Computed values

Task: estimate the DFT-r2SCAN result for monoclinic KRbH4N2 (Pm) (+1.5% uniaxial strain along [100]).
Answer: mean atomic volume 14.2 Å³/atom